First-principles data

At the r2SCAN meta-GGA level, MgBe2TeO6 (R-3) shows a cell volume per atom of 10 Å3/atom.
At the r2SCAN+rVV10 level, K3Cu8Se8 (P4/mmm) shows a formation energy of -0.5 eV atom⁻¹.
At the r2SCAN+rVV10 level, CsNaBe2O3 (P-1) shows a cell volume per atom of 15 Å3/atom.
At the r2SCANh level, BaPb2WO6 (R3) shows a formation energy of -2.1 eV atom⁻¹.
At the r2SCAN fit to orders level, Co3La2O2Se4 (P-4m2, no. 115) (transition: Néel) shows a Curie-Weiss temperature from energy mapping of -929 K and a magnon band width W_mag (fit to spin configurations) of 96 meV.
According to r2SCAN meta-GGA, OsW3ScB5 (Cmcm, no. 63) has a total magnetic moment per atom of 0.0 μ_B/atom.
According to r2SCAN+rVV10, K3NbO6 (Fmm2, no. 42) has a cell volume per atom of 16 Å3/atom.
According to r2SCAN meta-GGA, GaLuO2 (P63mc, no. 186) has a total magnetic moment per atom of 0.0 μ_B/atom.
At the r2SCAN meta-GGA level, Ni2BaSb4 (I4/mmm, no. 139) shows a cell volume per atom of 28 Å3/atom.
According to r2SCAN meta-GGA, FeRbCl3 (I4/mcm, no. 140) has a density of 3.38 g/cc, an energy above the convex hull of competing phases of 10 meV/atom and a cohesion energy of 3.46 eV atom⁻¹.
At the r2SCAN meta-GGA level, W5CoC6 (P-62m) (no spin) shows a formation energy of 0.1 eV atom⁻¹.
According to r2SCAN meta-GGA, barite-type barium selenate has a density of 4.90 g/cc, an energy above the convex hull of competing phases of -149 meV/atom and a cohesion energy of 4.53 eV atom⁻¹.